DFT results

According to PET-MAD-S 1.6 (machine-learned potential), orthorhombic Zn3SeTe2 in Pmm2, #25 (remark: without LO-TO splitting) has a highest-frequency Γ mode without LO–TO splitting of 216 1/cm.
According to SCAN0, orthorhombic Al4PAs3 in Amm2, #38 (under 6 GPa pressure) has a computed minimum direct energy gap of 2.853 eV.
According to HLE16, monoclinic GeTiO4 in Cc, #9 has a mean high-frequency relative permittivity of 2.646 and a long-wavelength index of refraction (isotropic average) of 1.627.
At the DFT-HSE06 level, hexagonal RbZnAs in P6_3/mmc, #194 (in the KZnAs lattice) shows a computed band gap Eg of 1.26 eV.